Calculated properties

Mo(NMe2)4 adsorbed on bare TiN(100), 0.86 intact molecules per nm²
functional: rev-vdW-DF2
shortest bond from adsorbate Mo to surface Ti: 2.67 Å